When CH2CCHCCH adsorbed on Sc/Si-terminated ScSi(010) (axes c < a < b) is calculated with RPBE//rev-vdW-DF2 (remark: the same calculation in rev-vdW-DF2 missed its lab check on binding energies), the adsorption free energy in the harmonic approximation at 200 °C and 10 Pa is -0.83 eV, the adsorption free energy in the harmonic approximation at 300 °C and 10 Pa is -0.52 eV and the adsorption free energy in the harmonic approximation at 400 °C and 10 Pa is -0.21 eV.
We ran RPBE//rev-vdW-DF2 on atomic Cl adsorbed on Al-terminated D023-ZrAl3(110) (remark: the same calculation in rev-vdW-DF2 missed its lab check on binding energies) and found that its adsorption free energy in the harmonic approximation at 200 °C and 10 Pa is -2.74 eV, its adsorption free energy in the harmonic approximation at 300 °C and 10 Pa is -2.53 eV and its adsorption free energy in the harmonic approximation at 400 °C and 10 Pa is -2.33 eV.
When Al(Me-amd)(C$_{2}$H$_{5}$)$_{2}$ adsorbed on NiAl(100) with Al termination (Me-amd: N,N'-dimethylacetamidinate) is calculated with optB88-vdW//rev-vdW-DF2 (remark: the same calculation in rev-vdW-DF2 missed its lab check on binding energies; a bond is so stretched that an adsorbate may be little more than its pieces), the adsorption free energy in the harmonic approximation at 200 °C and 10 Pa is -1.52 eV, the adsorption free energy in the harmonic approximation at 300 °C and 10 Pa is -1.14 eV and the adsorption free energy in the harmonic approximation at 400 °C and 10 Pa is -0.76 eV.
We ran rev-vdW-DF2 on Al/Cu-terminated θ-CuAl$_{2}$(101) with adsorbed cyclo[CH$_{2}$CHCHCH$_{2}$CHCHCHCH] (remark: this method missed its lab check on binding energies; the surface itself rearranges) and found that its adsorption free energy in the harmonic approximation at 200 °C and 10 Pa is 0.31 eV, its adsorption free energy in the harmonic approximation at 300 °C and 10 Pa is 0.61 eV and its adsorption free energy in the harmonic approximation at 400 °C and 10 Pa is 0.90 eV.
We ran rev-vdW-DF2 on Zn(C2H5)F adsorbed on Pt(111) (remark: this method missed its lab check on binding energies) and found that its adsorption free energy in the harmonic approximation at 200 °C and 10 Pa is 0.05 eV, its adsorption free energy in the harmonic approximation at 300 °C and 10 Pa is 0.29 eV and its adsorption free energy in the harmonic approximation at 400 °C and 10 Pa is 0.53 eV.
When H$_{2}$O adsorbed on the Si/Ti-terminated Ti$_{5}$Si$_{3}$(0001) surface is calculated with RPBE//rev-vdW-DF2 (remark: the same calculation in rev-vdW-DF2 missed its lab check on binding energies; the program warned about an electronic state), the adsorption free energy in the harmonic approximation at 200 °C and 10 Pa is 0.58 eV, the adsorption free energy in the harmonic approximation at 300 °C and 10 Pa is 0.79 eV and the adsorption free energy in the harmonic approximation at 400 °C and 10 Pa is 1.00 eV.
When Ru(acac)2(CO)2 adsorbed on Ru(10-15) (acac: acetylacetonate) is calculated with rev-vdW-DF2 (remark: this method missed its lab check on binding energies; some starts fell apart, so it may be short-lived), the adsorption free energy in the harmonic approximation at 200 °C and 10 Pa is -1.96 eV, the adsorption free energy in the harmonic approximation at 300 °C and 10 Pa is -1.60 eV and the adsorption free energy in the harmonic approximation at 400 °C and 10 Pa is -1.24 eV.
We ran r2SCAN+rVV10//rev-vdW-DF2 on Ir(EtCp)(cod) adsorbed on Ir(100) (cod: 1,5-cyclooctadiene) (remark: the same calculation in rev-vdW-DF2 missed its lab check on binding energies) and found that its adsorption free energy in the harmonic approximation at 200 °C and 10 Pa is -0.84 eV, its adsorption free energy in the harmonic approximation at 300 °C and 10 Pa is -0.55 eV and its adsorption free energy in the harmonic approximation at 400 °C and 10 Pa is -0.26 eV.